Q: What does r²SCAN give for neutral interstitial H in Co4 Fe1 Pt5 [No. 47] (supercell size: 40 atoms, reference: pure elements)?
A: The formation energy is 0.4 eV.

Task: estimate the PET-MAD-S 1.6 (machine-learned potential) result for a neutral vacant Ge site (site 5 of 7) in C1 Ge7 [No. 44] (supercell size: 32 atoms, chemical potential limit: C-rich).
Answer: formation energy 2.5 eV

Task: estimate the PET-OMAD-S (machine-learned potential) result for a neutral C-on-Si antisite (site 2 of 3) in Hf2WSi3C6 [P3m1] (36-atom cell, from the pure elements).
Answer: formation energy 4.4 eV

Q: What does PBEsol give for a neutral vacant Te site (site 4 of 4) in Ga1 In5 Se2 Te4 [No. 156] (supercell size: 36 atoms, reference: pure elements)?
A: The formation energy is 1.2 eV.

Q: What does WC give for a neutral vacant Ca site in As2 Ca1 Ni2 Y1 [No. 164] (supercell size: 24 atoms, reference: pure elements) (remark: doubtful: it includes the strain energy of another functional's geometry)?
A: The formation energy is 4.1 eV.

Task: estimate the PET-OMat-S (machine-learned potential) result for a neutral vacant vanadium site in Nb4 Si3 V1 [No. 15] (supercell size: 32 atoms, reference: pure elements).
Answer: formation energy 2.6 eV

Q: What does PBEsol+D3(BJ) give for a neutral vacant N site in Cl1 Cu1 H3 N1 [No. 199] (supercell size: 48 atoms, reference: pure elements) (remark: doubtful: it includes the strain energy of another functional's geometry)?
A: The formation energy is 4.4 eV.

Task: estimate the SevenNet-0 (machine-learned potential) result for a neutral vacant O site (4-fold site) in ordered Hf0.75Zr0.25O2 [No. 111] (supercell size: 24 atoms, reference: pure elements).
Answer: formation energy 6.7 eV

Task: estimate the rVV10 result for a neutral V interstitial in VW2TaS8 [P3m1] (36-atom cell, from the pure elements) (remark: doubtful: the cell's symmetry or starting geometry may have kept it from a lower structure).
Answer: formation energy 2.3 eV

Task: estimate the PET-OMat-S (machine-learned potential) result for a neutral Mg interstitial in MgGe2I6 [P-1] (36-atom cell, from the pure elements) (remark: doubtful: it includes the strain energy of another functional's geometry).
Answer: formation energy 0.6 eV

Q: What does PBEsol give for a neutral vacant Si site (site 1 of 5) in ordered Si0.5Ge0.5 [No. 25] (supercell size: 64 atoms, chemical potential limit: Ge-rich) (remark: doubtful: a label or description may not fit the structure that was computed)?
A: The formation energy is 2.7 eV.

Q: What does MS0 give for a neutral vacant Ba site (site 1 of 2) in ordered Ba0.75Ca0.25Se [No. 123] (supercell size: 32 atoms, reference: pure elements) (remark: doubtful: it includes the strain energy of another functional's geometry)?
A: The formation energy is 7.1 eV.

Q: What does HSE06 give for a neutral vacant Ru site (next to 3 In and 6 La) in In1 La1 Ru1 [No. 157] (supercell size: 27 atoms, reference: pure elements) (remark: doubtful: it includes the strain energy of another functional's geometry)?
A: The formation energy is -0.3 eV.

Q: What does OFR2 give for a neutral Au vacancy (site 1 of 3) in La2Au4Al3Si [P-4m2] (30-atom cell, from the pure elements) (remark: doubtful: it includes the strain energy of another functional's geometry)?
A: The formation energy is 1.9 eV.

Q: What does PBEsol give for a neutral vacant In site in C3 In2 N3 Zr8 [No. 164] (supercell size: 48 atoms, reference: pure elements)?
A: The formation energy is 3.0 eV.

Task: estimate the PBEsol result for a neutral O vacancy (site 2 of 4) in CaPbSn2O6 [Amm2] (30-atom cell, from the pure elements).
Answer: formation energy 3.1 eV

Q: What does PBEsol give for a neutral Sn antisite on the Pt site (next to 3 Pt and 3 Sn) in Ba2 In1 Pt4 Sn1 [No. 164] (supercell size: 32 atoms, reference: pure elements) (remark: doubtful)?
A: The formation energy is 0.5 eV.

Task: estimate the OFR2 result for a neutral Sr antisite on the Mg site in Mg2 N1 Sr6 [No. 225] (supercell size: 36 atoms, reference: pure elements) (remark: doubtful: it includes the strain energy of another functional's geometry).
Answer: formation energy 0.6 eV

Q: What does r²SCAN give for neutral interstitial Zr in Mo1 S8 Sn1 Zr2 [No. 12] (supercell size: 24 atoms, reference: pure elements)?
A: The formation energy is -3.5 eV.

Task: estimate the r²SCAN result for a neutral Pt antisite on the La site (site 2 of 4) in La8 Pt2 Ru3 [No. 2] (supercell size: 26 atoms, reference: pure elements).
Answer: formation energy 0.5 eV

Task: estimate the LDA result for a neutral vacant Rb site in ordered Cs0.5Rb0.5S [No. 44] (supercell size: 32 atoms, reference: pure elements) (remark: doubtful: it includes the strain energy of another functional's geometry).
Answer: formation energy 2.6 eV

Task: estimate the PET-OMat-S (machine-learned potential) result for a neutral vacant Ca site in Ca1 In5 Mn1 [No. 123] (supercell size: 28 atoms, reference: pure elements).
Answer: formation energy 1.8 eV

Task: estimate the HSE06+D3(BJ) result for neutral interstitial Se in Re1 Se4 Zr1 [No. 2] (supercell size: 36 atoms, reference: pure elements) (remark: doubtful: it includes the strain energy of another functional's geometry).
Answer: formation energy 0.9 eV

Q: What does r²SCAN give for a neutral Mo antisite on the Hf site in Hf2 Mo1 N6 Zr3 [No. 157] (supercell size: 36 atoms, reference: pure elements)?
A: The formation energy is 3.6 eV.

Q: What does PBEsol give for a neutral H interstitial in Ba3Au [Cmcm] (24-atom cell, Au-rich)?
A: The formation energy is -0.7 eV.

Q: What does HSE06 give for a neutral Al antisite on the In site (site 5 of 5) in Al1 As1 In5 P5 [No. 6] (supercell size: 24 atoms, reference: pure elements) (remark: doubtful: it includes the strain energy of another functional's geometry)?
A: The formation energy is -0.7 eV.

Task: estimate the PET-OMat-S (machine-learned potential) result for a neutral As vacancy in HfNi2As2 [P-3m1] (30-atom cell, from the pure elements).
Answer: formation energy 2.7 eV

Q: What does PBEsol give for a neutral Zn vacancy in Y2ZnAl [Amm2] (24-atom cell, from the pure elements)?
A: The formation energy is 1.7 eV.

Q: What does r2SCAN+rVV10 give for a neutral Co vacancy (site 2 of 3) in La2Co3RuGe4 [P-4m2] (30-atom cell, from the pure elements) (remark: doubtful: it includes the strain energy of another functional's geometry)?
A: The formation energy is 0.8 eV.

Task: estimate the r2SCAN+rVV10 result for a neutral Ta vacancy (14-fold site) in Ta3Nb4Fe [P4/mmm] (32-atom cell, from the pure elements) (remark: doubtful: it includes the strain energy of another functional's geometry).
Answer: formation energy 3.1 eV

Q: What does PET-MAD-S 1.6 (machine-learned potential) give for a neutral vacant Se site (4-fold site) in K2 Se5 [No. 12] (supercell size: 28 atoms, chemical potential limit: K-rich)?
A: The formation energy is -0.1 eV.

Q: What does PBEsol give for neutral interstitial O in Mg14 Sb1 Si1 [No. 187] (supercell size: 32 atoms, reference: pure elements)?
A: The formation energy is -4.5 eV.